Simulation summary

| compound | symmetry | system | method | remark | result |
|---|---|---|---|---|---|
| hydroxylated wurtzite ZnO(0001) (5.6 bridging OH/nm²) | - | surface Zn atom (bonded to 3 O, and to Zn of the adsorbate; 1.4 Å below the adsorbate-free surface's top heavy atom) beside intact adsorbed ZnEt2, θ = 0.92 nm⁻² | r2SCAN+rVV10 | the slab has an unscreened polarization field; at best metastable, as a reacted form is lower; a bond of the surface opens | shortest bond length Zn-O 1.92 Å; longest bond length Zn-O 1.98 Å; bond length Zn-Zn (to the adsorbate) 2.63 Å |
| MFM capacitor at V = 0 (film: Pca21 Hf0.5Zr0.5O2 (001), both electrodes: W (110)) | - | film 8 cation planes thick, ordered alloying, bcc W at the film's in-plane lattice constant, sharp monodomain, cubic fluorite reference for P, Ta monolayer substituting the top electrode's film-side first plane, polarization pointing from the top interface toward the bottom | r2SCAN+rVV10 | not checked against measurements | out-of-plane polarization in the film's middle as a share of the bulk's 110 % |
| interstitial hydrogen near the Si2N2O/Si(001) heterointerface | - | 0.4 Å into the amorphous Si2N2O from interface 2, bonded to 1 N at charge +1, bonded to 1 N at charge -1, Fermi level at the VBM of Si, against H2 molecules | r2SCAN | one site in one model; not checked against measurements | formation energy (charge +1) -0.80 eV |
| breaking of the Si-O bond in a cluster model of SiO2, Si(OH)2F-OSi(OH)3, on reaction with F⁻ in the aqueous phase | - | 1 explicit waters beyond the reactants, c(etchant) = 1 mol/L, associative | r2SCAN-D4/SMD//B3LYP-D4 | this method missed its lab check; with so few waters the barrier may be far off | Gibbs energy barrier at 25 °C (largest rise from the reactants or any minimum reached first) 61.8 kJ/mol; log10 of the Eyring rate per bond in s⁻¹ (25 °C, 1 mol/L of etchant) 2.0 |
| monoclinic HfO2 | - | copper–magnesium defect pair (Cu_{i}–Mg_{Hf}), charge -1, atom: Mg with 6 O at 1.99 to 2.40 Å and 1 Cu at 2.41 Å, part of the defect | r2SCAN ΔSCF | such values missed their lab check, which had only other elements; the frozen core may make Mg's shifts 10 to 20% too large | core-level Mg 2p binding-energy shift (relative to Mg on Hf's site at charge -2) 0.06 eV; initial-state part of the Mg 2p shift (relative to Mg on Hf's site at charge -2) 0.25 eV; final-state (screening) part of the Mg 2p shift (relative to Mg on Hf's site at charge -2) -0.19 eV |
| the product complex of the gas-phase protolysis Ir(hfac)(CO)2 + HCl → IrCl(CO)2 + Hhfac | - | singlet; Hhfac: hexafluoroacetylacetone (enol), hfac: hexafluoroacetylacetonate | ωB97X-D3(BJ) | - | entropy at 298 K and 1 bar relative to the separated reactants -132.3 J/(mol K); total Hirshfeld charge on the first reactant's atoms 0.11 e |
| cubic Y2O3 | Ia-3, cubic | substitutional cobalt impurity at the yttrium site (Co_{Y}), Y sublattice position coordinated by 6 O atoms, mean separation 2.28 Å, total spin magnetization 4 μB (charge state 0), 3 μB (charge state -1) | HISS | the carrier changes its orbital on the way; a real capture probably passes through an excited state; the host also self-traps holes; from an extrapolated curve; such barriers missed their lab check, and real ones can be far lower | classical capture barrier from the configuration-coordinate curves (hole capture at charge -1) 0.21 eV |
| adsorbed CH3I on the Al/Cu-terminated (001) facet of the η2 phase of CuAl (lattice parameters a > c > b) | - | - | RPBE//rev-vdW-DF2 | the same calculation in rev-vdW-DF2 missed its lab check | adsorption energy (negative if bound) -0.09 eV; formation energy (against CH4(g), HI(g) and H2(g)) 0.64 eV |
| Br-for-OH exchanged (1.7 nm⁻²) reconstructed amorphous InGaZnO4 with OH | - | recoil ejection of Br from the surface, Br coordinated to 1 Ga of the surface and sitting 0.85 Å below the top atom, one run after a 5.108 eV kick straight out along the normal, lateral cell area 1.16 nm², 0 K | r2SCAN molecular dynamics | a learned potential made the glass | greatest force pulling the Br back 2.07 eV/Å; rise of the Br at the greatest force 0.84 Å; angle of its flight from the normal (as the Br comes clear) 30 degrees; kinetic energy of its lateral motion (as the Br comes clear) 0.23 eV; kinetic energy of the slab (as the Br comes clear) 0.35 eV; largest displacement in the slab (as the Br comes clear) 0.54 Å |
| reaction NiCp(NO)* → Ni(Cp)* + NO* on Al-terminated NiAl(100) | - | - | optB88-vdW//rev-vdW-DF2 | the same calculation in rev-vdW-DF2 missed its lab check; an adsorbate's ring lies on the surface, and has nearly left its metal; it probably has a faster way to split; no saddle, as the path falls straight to the products; the top lies below the separated reactants or products | energy of the proposed path's top above the adsorbed reactant -0.02 eV |
| hexagonal TaSi2 | P6_222, hexagonal | diffusion of interstitial hydrogen, ∥ [001] (fastest axis), w/o tunneling | PBEsol + harmonic transition-state theory on rescaled r2SCAN geometries and vibrations | not checked against measurements | log10 of the diffusivity in m²/s (100 °C) -12.8; log10 of the diffusivity in m²/s (400 °C) -9.7; log10 of the diffusivity in m²/s (800 °C) -8.1; activation energy of diffusion (Arrhenius slope at 400 °C) 0.53 eV; log10 of the diffusion prefactor D0 in m²/s (400 °C) -5.7 |
| hydrogen-modified monolayer MoS2 with 8.6 H per nm² | - | recoil ejection of H2S from the surface, 1.40 nm² cell, 0 K, initial velocity along the outward normal given to the whole H2S unit, which is anchored by 1 S-Mo bond and whose S sits 0.66 Å below the top atom | r2SCAN | not checked against measurements | frozen-atom removal energy (to take neutral H2S far away with every atom frozen) 0.43 eV |
| (0001)-oriented β-Si3N4 covered by OH and NH species at respective areal densities of 6.0 and 6.0 per nm² | - | etch step (*N)2(*NH)Si(OH) + HF(g) + NH3(g) → (*N)(*NH)SiF(OH) + *NH + NH3(g) (HF breaking the Si-N back bond (to *N), with NH3 as the proton's relay), 1.50 nm² surface cell | HSE06-D3(BJ)//r2SCAN+rVV10 with a CCSD(T) cluster correction | not checked against measurements; the surface is metastable, as it has a lower form | reaction energy (from the separated reactants to the separated products) 0.06 eV; reaction energy (from the separated reactants to the adsorbed products, before desorption) -0.23 eV |
| zinc-blende AlAs | F-43m | interstitial P, charge -1, no free-carrier scattering, 1e20 defects/cm³, 300 K, relaxation-time approximation | PBEsol (partly with r2SCAN force constants) + T-matrix and Boltzmann transport | the same calculation in r2SCAN missed its lab check on dopants that give free carriers; the defect's scattering is probably a little low; from a small supercell, whose images affect the defect strongly | phonon frequency (below which 50% of the heat is carried) 1.5 THz; phonon mean free path (below which 50% of the heat is carried) 160 nm |
| bare (110)-oriented GaSb substrate | - | etch step *Ga + *SbH2 + HCl(g) → *Ga-Cl + SbH3(g) (HCl turning SbH2 into SbH3; once the site has reacted with 2 HCl), 1.58 nm² surface cell | r2SCAN+rVV10 | the saddle covers only a later part of the step | Ga-Cl distance at the transition state (a bond that the reaction forms) 2.39 Å; Sb-H distance at the transition state (a bond that the reaction forms) 2.02 Å; Cl-H distance at the transition state (a bond that the reaction breaks) 1.53 Å; Sb-Ga distance at the transition state (a bond that the reaction breaks, shorter of two) 2.69 Å; Sb-Ga distance at the transition state (a bond that the reaction breaks, longer of two) 3.65 Å |
| added helium atom in amorphous Ta2N | - | in one cell, at the most stable site, with nearby atoms N 2.24, Ta 2.25, N 2.42, N 2.45, N 2.50, Ta 2.81 Å away, without zero-point energy | r2SCAN | not checked against measurements; a cell of the glass isn't fully settled; a learned potential made the glass | solution energy at the most stable site (per atom, from He gas) 1.23 eV |
| interstitial H in amorphous In-Ge oxide (In:Ge = 5:1) | - | mean over sites, Fermi level at the conduction band minimum, against ½H2 | HSE06 | a learned potential made the glass; not checked against measurements | formation energy (charge +1) -1.16 eV; formation energy (charge -1, counting only the hydride at -1) 1.46 eV |
| diffusion of the pair of substitutional C and a vacancy on Si sites along the (114)[1-10] symmetric tilt grain boundary in C11b WSi2 | - | - | PBEsol | not checked against measurements | segregation energy from the same defect in bulk WSi2 (negative if bound) -3.19 eV |
| clean amorphous Al2O3 | - | surface Al atom (bonded to 3 O, and to N of the adsorbate; 0.2 Å below the adsorbate-free surface's top heavy atom) beside intact adsorbed NH3, θ = 0.90 nm⁻² | PBEsol ΔSCF on r2SCAN+rVV10 geometries | one small patch, and a learned potential made the glass | core-level Al 2p3/2 binding-energy shift (relative to the substrate's own line) -0.54 eV |
| near-interfacial V_O defect with one N atom added, a-HfO2 on a-SiO2 | - | in the amorphous SiO2, 0.8 Å away from interface 1 | HSE06 | one site in one model; not checked against measurements | binding energy (positive if bound) relative to a free N atom (charge +1 before and after) 4.24 eV; binding energy (positive if bound) relative to a free N atom (charge 0 before and after) 5.00 eV; binding energy (positive if bound) relative to a free N atom (Fermi level at mid-gap of amorphous HfO2) 6.06 eV; binding energy (positive if bound) relative to a free N atom (Fermi level at the CBM of amorphous HfO2) 8.83 eV |
| anatase-type TiO2 with Ti-site co-doping by 1 Gd and 1 Ta per 16 formula units | - | most stable of the configurations tested, unstressed, P1 space group, axes in the ideal anatase setting with a ≤ b | LDA | the same calculation in r2SCAN+rVV10 missed its lab check; the cell is polar, so this may be a frozen ferroelectric's response | soft-mode frequency along a 39 cm-1; soft-mode frequency along b 249 cm-1; soft-mode frequency along c 317 cm-1; soft-mode share of the ionic permittivity along a 0.37; soft-mode share of the ionic permittivity along b 0.34; soft-mode share of the ionic permittivity along c 0.26 |
| argutite (GeO2) | - | substitutional rhodium impurity at the germanium site (Rh_{Ge}), charge +1, spin 1, about D2h symmetry, nucleus: Ge with 6 O at 1.85 to 1.90 Å, 3.47 Å from the atom with the most spin, mean of 4 alike | HSE06 | - | quadrupole coupling eQVzz/h of ⁷³Ge 15.8 MHz; field-gradient asymmetry η 0.32; net spin on the atom (in its Voronoi cell) 0.000 electrons; net s spin on the atom (in its PAW sphere) -0.001 electrons; net p spin on the atom (in its PAW sphere) -0.001 electrons; net d spin on the atom (in its PAW sphere) 0.001 electrons |
| cubic CdTe | F-43m, cubic | (100) surface plane, Cd atom 1.59 Å below the topmost atom on the Te-terminated face of a relaxed 19.7 Å thick (1×1) slab, opposite face Cd-terminated, cleaved between planes 1.64 Å apart | r2SCAN | the clean faces are a reconstruction, which may need heat to form; may depend on the slab's thickness | outward displacement from the bulk site 0.07 Å; lateral displacement from the bulk site 0.00 Å; Bader charge 0.57 e; shortest Cd-Te distance 2.813 Å; atomic magnetic moment 0.01 μB |
| hydroxylated α-cristobalite SiO2(101) (single silanols, 4.9 OH/nm²) | - | band of the torsion of OH bonded to Si (mixed with the bend of OH bonded to Si; the higher in wavenumber of 2 such; one mode per cell) at the reacting site after the step Hf-O-H* + SiH(NMe2)3 → Hf-O-SiH(NMe2)2* + HNMe2 (earlier: HfCl4 binds at O-H and loses Cl as HCl, then H2O replaces the grafted group's Cl with OH, releasing HCl (three times)), cell area 1.6 nm² | r2SCAN+rVV10 | such values missed their lab check in r2SCAN+rVV10; the product may have lower forms | harmonic wavenumber 919 cm-1 |